| compound | symmetry | system | functional | remark | result |
|---|---|---|---|---|---|
| SrTeO<sub>4</sub> (strontium tellurate) | Pbcn | - | r2SCAN | - | self-trapped electron level depth 2.26 eV; self-trapping energy E<sub>ST</sub> for electrons 0.63 eV; self-trapping energy E<sub>ST</sub> of an electron polaron on a metal or metalloid atom 0.63 eV |
| Y<sub>4</sub>ThN<sub>5</sub> | I4/m | - | r2SCAN | - | volume 15.2 Å³/atom |
| Tb<sub>2</sub>TiAl<sub>9</sub> | P4/mmm | - | r2SCAN | 4f moments left out | magnetic moment per atom 0.00 μB per atom |
| Ca5CePd6 | Amm2 | - | r2SCAN | the magnetic order is undecided | maximum local magnetic moment 0.99 μB; net magnetization 0.04 T; Fermi-level spin polarization magnitude 29 % |
| Hf4N5 | I4/m | (100) surface | LDA | - | γ<sub>surf</sub> 1.92 J/m² |
| Ru3Ir7 | C2/m | (100) surface | r2SCAN | - | work function 4.90 eV |
| Mg<sub>8</sub>Cd<sub>23</sub>GeSe<sub>32</sub> | P-42m | - | HSEsol | - | calculated VBM–CBM gap 1.11 eV |
| In<sub>3</sub>SbTe<sub>2</sub> (IST) | Immm | - | r2SCAN+rVV10 | - | mass density 6.92 g cm⁻³; energy relative to the most stable decomposition products 43 meV/atom; cohesive energy E<sub>c</sub> 2.94 eV/atom; density of states at the Fermi energy 0.27 per eV per atom |
| Sr3Ga3N5 | P-1 | - | HSE06 | - | calculated VBM–CBM gap 2.56 eV |
| arsenopyrite-type FeAsTe | - | - | r2SCAN | - | calculated smallest valence-to-conduction band separation at the same k-point 0.93 eV |
| chalcopyrite BeSiAs<sub>2</sub> | I-42d | - | r2SCAN | - | mass density 4.09 g cm⁻³; energy relative to the most stable decomposition products -116 meV/atom; cohesive energy E<sub>c</sub> 3.84 eV/atom |
| Ag<sub>2</sub>PbHgSe<sub>3</sub>S | Cm | - | r2SCAN+rVV10 | - | volume 27.5 Å³/atom |
| Cu<sub>16</sub>Cd<sub>8</sub>HfSn<sub>7</sub>Te<sub>32</sub> | I-42m | - | r2SCAN+rVV10 | - | mass density 6.09 g cm⁻³; energy relative to the most stable decomposition products 32 meV/atom; cohesive energy E<sub>c</sub> 3.17 eV/atom |
| Co<sub>4</sub>Rh(21-1) surface | P2<sub>1</sub>/m | - | r2SCAN | - | γ<sub>surf</sub> 2.35 J/m² |
| ordered Hg<sub>0.25</sub>Cd<sub>0.75</sub>S(210) surface | P-43m | - | r2SCAN+rVV10 | - | γ<sub>surf</sub> 0.58 J/m² |
| PbSn<sub>3</sub>Te<sub>4</sub>(100) surface | Pm-3m | - | r2SCAN+rVV10 | - | γ<sub>surf</sub> 0.34 J/m² |
| Ba<sub>3</sub>SnO<sub>4</sub> | P2<sub>1</sub>/c | - | r2SCAN | - | magnetic moment per atom 0.00 μB per atom |
| TlGe<sub>3</sub>SbTe<sub>5</sub> | R3m | - | HSE06 | - | volume 29.9 Å³/atom |
| GeSiSe3 | C2/m | - | rev-vdW-DF2 | - | mass density 4.49 g cm⁻³; energy relative to the most stable decomposition products 48 meV/atom |
| Hf2NiAl8 | P4/mmm | - | r2SCAN | - | root-mean-square Fermi speed ⟨v_F²⟩^(1/2) 6.02 10⁵ m/s; plasma frequency ω<sub>p</sub> along a 5.23 eV; plasma frequency along the b axis 5.23 eV; unscreened plasma frequency along c 3.30 eV |
| thortveitite-type Ca2As2O7 | C2/m | - | r2SCAN | - | shear elastic modulus 39 GPa; Young modulus 102 GPa |
| SrW2O6 | C2/m | - | r2SCAN+U | - | bulk modulus K 98 GPa |
| Zr3TiO8 | I-42m | interstitial Zn | the study of a defect (r2SCAN, against HSE06's band edges) | - | mid-gap defect formation energy in the most favourable chemical-potential limit 1.30 eV; formation energy of the interstitial with the Fermi level at midgap, referenced to the pure element 1.30 eV |
| Hg<sub>4</sub>SiS<sub>6</sub> | Cc | - | the study of doping limits (r2SCAN, against HSE06's band edges) | - | n-type Fermi-level limit below E<sub>C</sub> -0.58 eV |